{"formula": "FeTaP2I2", "sg": "P-6m2", "case": "-1.6% biaxial strain parallel to (0001)", "xc": "vdW-DF-cx", "net moment [μB per atom]": 0.17}
{"formula": "MnFePtNi9", "sg": "P3m1", "xc": "DFT-PBEsol", "net moment [μB per atom]": 0.98}